Computed values

Formula	Method	Interface energy [J/m²]
Yb3Si5/H-terminated diamond(110) interface	r2SCAN	-0.19
Yb3Si5 on BeTe(001)	r2SCAN	-0.35
In on InAlAs2(110)	r2SCAN	0.35
ZrFe2/3C-SiC(001) interface	r2SCAN	1.94
Rh3Se8/BAs(110) interface	r2SCAN	1.14
Ru/Ga2AsSb(110) interface	r2SCAN	0.86
Na/AlGaAs2(110) interface	r2SCAN	-0.52
Co3B/4H-SiC(0001) interface	r2SCAN	1.74
YPb2/Si(111) interface	r2SCAN	0.22
Nb/InGaP2(001) interface	r2SCAN	-0.45
MoN on CdS(0001)	r2SCAN	0.39
Yb/F-terminated diamond(001) interface	r2SCAN	-3.57